Calculated properties

- Fr₂Se₃ (Cc), neutral V_Fr defect (7-fold site), selenium-rich, 30 atoms/cell: r²SCAN+D4 (remark: doubtful: it includes the strain energy of another functional's geometry) formation enthalpy 0.67 eV
- V₂WFe (Fm3̄m): DFT (r2SCAN) density of states N(E) averaged over approximately EF ± 0.2 eV 0.392 states/eV per atom, mean Fermi velocity ⟨vF⟩ 2.880 10⁵ m/s